DFT results

Compound & Space group & Case & Method & Remark & Result \\
\hline
AgHg₂GaS₄(001) & No. 121 & terminated by half a plane of Hg over 2 S, from the bulk band edges & DFT-HSE06 & - & electron affinity 4.78 eV \\
GdCu₂Sn₂(102) & No. 129 & terminated by Cu over Gd & DFT-r2SCAN & - & outer atoms move out from slab middle (Cu) -0.84 Å \\
diamond-cubic Si & - & migration of the Ga interstitial, +1 charge state & DFT-r2SCAN & - & migration barrier (in all three dimensions) 1.33 eV \\
Dy₂O₂(SO₄) & No. 15 & (001)-oriented surface, terminated by Dy over O & DFT-r2SCAN & 4f levels left out & filled surface states above valence top 0.49 eV; empty surface states below conduction bottom 1.04 eV; tensile surface stress averaged over directions 0.4 N/m \\
4H-SiC & No. 186 & F–vacancy complex (F(C)–Vac(C)) & DFT-r2SCAN & - & binding energy (positive if they attract) (F_C(+1) + v_C(+2) → F_C–v_C(+3)) 0.38 eV; binding energy (positive if they attract) (F_C(+1) + v_C(+1) → F_C–v_C(+2)) 1.06 eV; binding energy (positive if they attract) (F_C(+1) + v_C(0) → F_C–v_C(+1)) 1.61 eV; binding energy (positive if they attract) (F_C(+1) + v_C(-1) → F_C–v_C(0)) 2.21 eV; binding energy (positive if they attract) (F_C(+1) + v_C(-2) → F_C–v_C(-1)) 2.73 eV \\
BaHfN2 & P4/nmm & Ba vacancy & r²SCAN with HSE06 band edges & further charges may be stable & unpaired electrons (charge -1) 1; unpaired electrons (charge -2) 0.00 \\
CaAlSiN₃(001) & No. 4 & terminated by 2 N over AlSi, from the bulk band edges & DFT-r2SCAN & - & ionization energy 7.11 eV \\
andalusite (Al₂SiO₅) & - & Si vacancy defect, growth conditions giving the lowest defect formation energy & r²SCAN with HSE06 band edges & further charges may be stable & formation energy with Fermi level in mid gap 6.58 eV \\
CrIrCl₆ & No. 5 & - & DFT-HSE06 & - & calculated layer band gap 3.12 eV \\
h-BN & No. 194 & Mg–Mg complex (Mg(B)–Mg(B)) & DFT-r2SCAN & Mg_B–Mg_B(+2) can rearrange into a lower defect; the host may rearrange around Mg_B–Mg_B(+2); the host may rearrange around Mg_B–Mg_B(+1); Mg_B–Mg_B can rearrange into a lower defect & transition level above valence band (+2/+1) -0.44 eV \\
ordered W₀.₅Mo₀.₅Se₂ & No. 35 & substitutional F impurity at the Se site, crystallographic site 4e, x/a = 0, y/b = 0.12, z/c = 0.33 & r²SCAN+rVV10 with HSE06 band edges & - & emission width at 300 K (hole capture at charge 0) 0.34 eV \\
Fe₂(SeO₄)₃(101̄) & No. 14 & terminated by 3 O over O, Se and O & r²SCAN+U & - & filled surface states above valence top 1.51 eV; tensile surface stress averaged over directions 0.4 N/m \\
Tl₂Cu(SeO₄)₂·6H₂O Tutton's salt(100) & - & terminated by 2 O over Tl & DFT-r2SCAN & - & surface energy 0.20 J/m² \\
BaMgGe(100) & No. 129 & terminated by half a plane of BaMgGe over BaMgGe & DFT-r2SCAN & - & tensile surface stress averaged over directions 0.6 N/m \\
AgCrHfS₄(001) & No. 74 & terminated by Ag over Cr₂S₄, from the bulk band edges & DFT-HSE06 & - & ionization energy 6.06 eV \\
CdBeTe₂ & No. 122 & substitutional Co impurity at the Cd site & DFT-HSE06 & - & transition level above valence band (0/-1) 1.62 eV; transition level below conduction band (0/-1) 1.11 eV \\
CrTi₂O₅ & No. 2 & - & r²SCAN+U & - & nearest neighbours (Ti–O) 1.81 Å; nearest neighbours (Cr–O) 1.98 Å \\
Y₂MgSe₄ spinel & - & H interstitial, growth conditions giving the lowest defect formation energy & r²SCAN+rVV10 with HSE06 band edges & - & formation energy with Fermi level in mid gap 1.47 eV \\
Pu₂TeI₂ & No. 166 & - & r²SCAN+rVV10 & - & sizes of spin moments (with spin-orbit coupling, Pu) 5.22 μB; net spin moment (with spin-orbit coupling) 11.46 μB per formula unit \\
V5Ge3 & I4/mcm & dilute P solute & DFT-r2SCAN & it replaces Ge; with a chemical potential of -0.61 eV for the replaced atom & heat of solution from its element -1.74 eV \\
ThCr2Si2-type LaCo₂P₂(001) & - & terminated by P over 2 Co & DFT-r2SCAN & - & work function 5.03 eV \\
Ag₆PtF₁₂(0001) & No. 148 & terminated by 3 F over 3 F and 3 Ag & DFT-r2SCAN & - & outer atoms move out from slab middle (F) -0.10 Å \\
Hf₃O₃N₂ & No. 63 & Hf self-interstitial, growth conditions giving the lowest defect formation energy & r²SCAN with HSE06 band edges & further charges may be stable & formation energy with Fermi level at valence band top (charge +4) -7.40 eV; formation energy with Fermi level at valence band top (charge +3) -4.66 eV; formation energy with Fermi level at valence band top (charge +2) -1.73 eV; formation energy with Fermi level at valence band top (charge +1) 1.34 eV; formation energy with Fermi level at valence band top (charge 0) 4.68 eV \\
monoclinic ZrO₂ & No. 14 & C–Y complex (C(O)–Y(Zr)) & DFT-HSE06 & the host may rearrange around C_O(+4) & binding energy (positive if they attract) (C_O(+4) + Y_Zr(-1) → C_O–Y_Zr(+3)) 1.31 eV \\